| crystal | space group | system | method | remark | result |
|---|---|---|---|---|---|
| dirubidium uranium hexafluoride (Rb2UF6) | Cmcm | - | r2SCAN+U | has imaginary modes | maximum imaginary frequency in the phonon spectrum (given as negative) -24 cm⁻¹; highest phonon frequency ω_max 502 cm⁻¹ |
| SrSnP2O8 | C2/c | at 600 K | r2SCAN | - | lattice heat conductivity 1.7 W/m·K; kL (no isotope scattering) 1.7 W/m·K; lattice thermal conductivity κL for 100 nm grains 1.5 W/m·K; phonon thermal diffusivity 0.63 mm²/s; CV per unit volume 2.69 MJ/(m³ K); anharmonic linewidth/frequency (heat-capacity-weighted, %) 4.9 |